According to HSE06+D3, tetragonal AgI (space group P4/nmm) has a calculated least direct gap of 2.27 eV, a calculated band gap with spin-orbit coupling of 1.94 eV, a density of 6.65 g/cm³ and an energy above competing phases of 13 meV/atom. In the lab, AgI (phase not stated) shows a band gap of 2.8 eV (298 K). In the lab, AgI (wurtzite, P63mc) shows a band gap of 2.8 eV (300 K). In the lab, AgI (β, wurtzite, P63mc) shows a density of 5.67 g/cm³.

At the HSE06 level, Y2I2Cl (space group C2/m) shows a calculated least direct gap of 1.06 eV and a calculated band gap with spin-orbit coupling of 0.92 eV.

At the HSE06 level, RbKSnO3 (space group C2/c) shows a calculated least direct gap of 3.84 eV and a calculated band gap with spin-orbit coupling of 3.84 eV.

According to HSE06, Al2SnS4 (space group Fddd) has a calculated least direct gap of 2.69 eV.